Task: estimate the DFT (r2SCAN) result for Pd2Ge (space group No. 194).
Answer: volume 15.0 Å³/atom

Q: What does DFT-PBEsol give for Zn2Hg2Se3Te (space group Pm) (-2.4% uniaxial strain along [100])?
A: The lattice constant a is 6.838 Å, the lattice constant b is 4.241 Å, the lattice constant c is 7.335 Å, the density is 6.998 g/cm³, the mean distance to the nearest neighbour is 2.532 Å and the shortest distance from Te to its first shell of neighbours is 2.595 Å.